DFT results

hexagonal TiPt<sub>2</sub>Ga in P6<sub>3</sub>/mmc, #194 by DFT (PBEsol) (remark: without LO-TO splitting) => top zone-centre optical mode 246 cm^-1
Nb5Ru in P4/mmm, -0.8% uniaxial strain along [100] by DFT (PBEsol) (remark: without LO-TO splitting) => top zone-centre optical mode 252 cm^-1
orthorhombic GaAl<sub>2</sub>B<sub>2</sub>N<sub>5</sub> in Imm2, #44 by r2SCAN meta-GGA (remark: without LO-TO splitting) => top zone-centre optical mode 1053 cm^-1
orthorhombic Ta<sub>5</sub>Pd in Cmmm, #65 by HSE03 (remark: without LO-TO splitting) => top zone-centre optical mode 182 cm^-1